Task: estimate the DFT-r2SCAN result for L21 Cu₂ZnAl (remark: metallic, and in good metals electrons carry most of the heat).
Answer: electronic thermal conductivity by Wiedemann Franz at 300 K 180 W/(m K), bulk over shear modulus 2.56, longitudinal sound speed 5.38 km/s, transverse sound speed 2.73 km/s, mean sound speed 3.05 km/s, Debye temperature 391 K and minimum lattice thermal conductivity 1.1 W/(m K)

Q: What does DFT-r2SCAN give for TaW6Mo (space group P4/mmm) (remark: metallic, and in good metals electrons carry most of the heat)?
A: The electronic thermal conductivity by Wiedemann Franz at 300 K is 130 W/(m K), the bulk over shear modulus is 2.09, the longitudinal sound speed is 5.25 km/s, the transverse sound speed is 2.83 km/s, the mean sound speed is 3.16 km/s, the Debye temperature is 373 K and the minimum lattice thermal conductivity is 0.95 W/(m K).

Task: estimate the DFT-r2SCAN result for BaMgAu2Zn2 (space group P-3m1) (remark: metallic, and in good metals electrons carry most of the heat).
Answer: electronic thermal conductivity by Wiedemann Franz at 300 K 39 W/(m K), bulk over shear modulus 2.66, longitudinal sound speed 3.31 km/s, transverse sound speed 1.66 km/s, mean sound speed 1.86 km/s, Debye temperature 196 K and minimum lattice thermal conductivity 0.46 W/(m K)

Q: What does DFT-r2SCAN give for hexagonal Zr₅Ge₃N (space group P6₃/mcm, No. 193) (remark: metallic, and in good metals electrons carry most of the heat)?
A: The electronic thermal conductivity by Wiedemann Franz at 300 K is 11 W/(m K), the bulk over shear modulus is 1.53, the longitudinal sound speed is 6.24 km/s, the transverse sound speed is 3.69 km/s, the mean sound speed is 4.08 km/s, the Debye temperature is 469 K and the minimum lattice thermal conductivity is 1.1 W/(m K).

Q: What does DFT-r2SCAN give for tetragonal Mg₂Rh₄GaSi (space group P4/mmm, No. 123) (remark: metallic, and in good metals electrons carry most of the heat)?
A: The electronic thermal conductivity by Wiedemann Franz at 300 K is 190 W/(m K), the bulk over shear modulus is 1.91, the longitudinal sound speed is 6.08 km/s, the transverse sound speed is 3.38 km/s, the mean sound speed is 3.76 km/s, the Debye temperature is 470 K and the minimum lattice thermal conductivity is 1.3 W/(m K).

Q: What does DFT-r2SCAN give for orthorhombic HfTi₂NiCu₂Al₃ (space group Amm2, No. 38) (remark: metallic, and in good metals electrons carry most of the heat)?
A: The electronic thermal conductivity by Wiedemann Franz at 300 K is 16 W/(m K), the bulk over shear modulus is 1.82, the longitudinal sound speed is 6.10 km/s, the transverse sound speed is 3.44 km/s, the mean sound speed is 3.82 km/s, the Debye temperature is 463 K and the minimum lattice thermal conductivity is 1.2 W/(m K).

Task: estimate the DFT-r2SCAN result for Mg2TiRh4In (space group P4/mmm) (remark: metallic, and in good metals electrons carry most of the heat).
Answer: electronic thermal conductivity by Wiedemann Franz at 300 K 110 W/(m K), bulk over shear modulus 1.99, longitudinal sound speed 5.66 km/s, transverse sound speed 3.11 km/s, mean sound speed 3.46 km/s, Debye temperature 418 K and minimum lattice thermal conductivity 1.1 W/(m K)

Q: What does DFT-r2SCAN give for TmNiGe2 (space group Cmcm) (remark: metallic, and in good metals electrons carry most of the heat)?
A: The electronic thermal conductivity by Wiedemann Franz at 300 K is 27 W/(m K), the bulk over shear modulus is 2.91, the longitudinal sound speed is 4.27 km/s, the transverse sound speed is 2.08 km/s, the mean sound speed is 2.33 km/s, the Debye temperature is 270 K and the minimum lattice thermal conductivity is 0.71 W/(m K).

Q: What does DFT-r2SCAN give for Ir2HfIn (space group I4/mmm) (remark: metallic, and in good metals electrons carry most of the heat)?
A: The electronic thermal conductivity by Wiedemann Franz at 300 K is 95 W/(m K), the bulk over shear modulus is 2.07, the longitudinal sound speed is 4.65 km/s, the transverse sound speed is 2.52 km/s, the mean sound speed is 2.81 km/s, the Debye temperature is 327 K and the minimum lattice thermal conductivity is 0.82 W/(m K).

Q: What does DFT-r2SCAN give for Ti₂InN MAX phase (remark: metallic, and in good metals electrons carry most of the heat)?
A: The electronic thermal conductivity by Wiedemann Franz at 300 K is 22 W/(m K), the bulk over shear modulus is 1.58, the longitudinal sound speed is 6.51 km/s, the transverse sound speed is 3.82 km/s, the mean sound speed is 4.23 km/s, the Debye temperature is 519 K and the minimum lattice thermal conductivity is 1.3 W/(m K).

Q: What does DFT-r2SCAN give for tetragonal LaScMg₆ (space group P4/mmm, No. 123) (remark: metallic, and in good metals electrons carry most of the heat)?
A: The electronic thermal conductivity by Wiedemann Franz at 300 K is 35 W/(m K), the bulk over shear modulus is 1.40, the longitudinal sound speed is 5.35 km/s, the transverse sound speed is 3.24 km/s, the mean sound speed is 3.58 km/s, the Debye temperature is 367 K and the minimum lattice thermal conductivity is 0.78 W/(m K).

Q: What does DFT-r2SCAN give for Y3CoAl3Sn2 (space group P-62m) (remark: metallic, and in good metals electrons carry most of the heat)?
A: The electronic thermal conductivity by Wiedemann Franz at 300 K is 23 W/(m K), the bulk over shear modulus is 1.32, the longitudinal sound speed is 5.35 km/s, the transverse sound speed is 3.28 km/s, the mean sound speed is 3.63 km/s, the Debye temperature is 389 K and the minimum lattice thermal conductivity is 0.86 W/(m K).

Q: What does DFT-r2SCAN give for PtAu4 (space group I4/m) (remark: metallic, and in good metals electrons carry most of the heat)?
A: The electronic thermal conductivity by Wiedemann Franz at 300 K is 260 W/(m K), the bulk over shear modulus is 6.75, the longitudinal sound speed is 3.31 km/s, the transverse sound speed is 1.16 km/s, the mean sound speed is 1.32 km/s, the Debye temperature is 153 K and the minimum lattice thermal conductivity is 0.47 W/(m K).

Task: estimate the DFT-r2SCAN result for SrRh2Ge2 (space group I4/mmm) (remark: metallic, and in good metals electrons carry most of the heat).
Answer: electronic thermal conductivity by Wiedemann Franz at 300 K 48 W/(m K), bulk over shear modulus 1.52, longitudinal sound speed 4.71 km/s, transverse sound speed 2.79 km/s, mean sound speed 3.09 km/s, Debye temperature 345 K and minimum lattice thermal conductivity 0.80 W/(m K)

Q: What does DFT-r2SCAN give for Hf3NbC2N2 (space group R-3m) (remark: metallic, and in good metals electrons carry most of the heat)?
A: The electronic thermal conductivity by Wiedemann Franz at 300 K is 32 W/(m K), the bulk over shear modulus is 1.43, the longitudinal sound speed is 6.62 km/s, the transverse sound speed is 3.98 km/s, the mean sound speed is 4.40 km/s, the Debye temperature is 577 K and the minimum lattice thermal conductivity is 1.6 W/(m K).

Q: What does DFT-r2SCAN give for orthorhombic Hf₃CSb (space group Cmcm, No. 63) (remark: metallic, and in good metals electrons carry most of the heat)?
A: The electronic thermal conductivity by Wiedemann Franz at 300 K is 20 W/(m K), the bulk over shear modulus is 1.81, the longitudinal sound speed is 4.64 km/s, the transverse sound speed is 2.62 km/s, the mean sound speed is 2.91 km/s, the Debye temperature is 331 K and the minimum lattice thermal conductivity is 0.80 W/(m K).

Q: What does DFT-r2SCAN give for Mg4PdAl (space group I422) (remark: metallic, and in good metals electrons carry most of the heat)?
A: The electronic thermal conductivity by Wiedemann Franz at 300 K is 88 W/(m K), the bulk over shear modulus is 3.57, the longitudinal sound speed is 5.13 km/s, the transverse sound speed is 2.32 km/s, the mean sound speed is 2.61 km/s, the Debye temperature is 289 K and the minimum lattice thermal conductivity is 0.75 W/(m K).

Q: What does DFT-r2SCAN give for orthorhombic YTaN₂ (space group Pnma, No. 62) (remark: metallic, and in good metals electrons carry most of the heat)?
A: The electronic thermal conductivity by Wiedemann Franz at 300 K is 11 W/(m K), the bulk over shear modulus is 1.49, the longitudinal sound speed is 6.66 km/s, the transverse sound speed is 3.96 km/s, the mean sound speed is 4.39 km/s, the Debye temperature is 562 K and the minimum lattice thermal conductivity is 1.5 W/(m K).

Task: estimate the DFT-r2SCAN result for tetragonal LaAuAl₃ (space group I4mm, No. 107) (remark: metallic, and in good metals electrons carry most of the heat).
Answer: electronic thermal conductivity by Wiedemann Franz at 300 K 50 W/(m K), bulk over shear modulus 1.71, longitudinal sound speed 4.96 km/s, transverse sound speed 2.84 km/s, mean sound speed 3.16 km/s, Debye temperature 342 K and minimum lattice thermal conductivity 0.78 W/(m K)

Q: What does DFT-r2SCAN give for orthorhombic SrCaGaSi (space group Amm2, No. 38) (remark: metallic, and in good metals electrons carry most of the heat)?
A: The electronic thermal conductivity by Wiedemann Franz at 300 K is 16 W/(m K), the bulk over shear modulus is 1.31, the longitudinal sound speed is 5.03 km/s, the transverse sound speed is 3.09 km/s, the mean sound speed is 3.41 km/s, the Debye temperature is 338 K and the minimum lattice thermal conductivity is 0.69 W/(m K).

Task: estimate the DFT-r2SCAN result for tetragonal YCuAuSi₂ (space group I4̄m2, No. 119) (remark: metallic, and in good metals electrons carry most of the heat).
Answer: electronic thermal conductivity by Wiedemann Franz at 300 K 58 W/(m K), bulk over shear modulus 1.89, longitudinal sound speed 5.21 km/s, transverse sound speed 2.90 km/s, mean sound speed 3.23 km/s, Debye temperature 375 K and minimum lattice thermal conductivity 0.93 W/(m K)

Task: estimate the DFT-r2SCAN result for tetragonal CaTiIr (space group P4/nmm, No. 129) (remark: metallic, and in good metals electrons carry most of the heat).
Answer: electronic thermal conductivity by Wiedemann Franz at 300 K 7.9 W/(m K), bulk over shear modulus 4.54, longitudinal sound speed 3.58 km/s, transverse sound speed 1.48 km/s, mean sound speed 1.67 km/s, Debye temperature 177 K and minimum lattice thermal conductivity 0.46 W/(m K)

Q: What does DFT-r2SCAN give for orthorhombic NdCoAl₄ (space group Pmma, No. 51) (remark: metallic, and in good metals electrons carry most of the heat)?
A: The electronic thermal conductivity by Wiedemann Franz at 300 K is 11 W/(m K), the bulk over shear modulus is 1.36, the longitudinal sound speed is 6.28 km/s, the transverse sound speed is 3.83 km/s, the mean sound speed is 4.23 km/s, the Debye temperature is 485 K and the minimum lattice thermal conductivity is 1.1 W/(m K).

Task: estimate the DFT-r2SCAN result for tetragonal Cu₃Al (space group I4/mmm, No. 139) (remark: metallic, and in good metals electrons carry most of the heat).
Answer: electronic thermal conductivity by Wiedemann Franz at 300 K 160 W/(m K), bulk over shear modulus 3.71, longitudinal sound speed 5.24 km/s, transverse sound speed 2.34 km/s, mean sound speed 2.64 km/s, Debye temperature 342 K and minimum lattice thermal conductivity 1.0 W/(m K)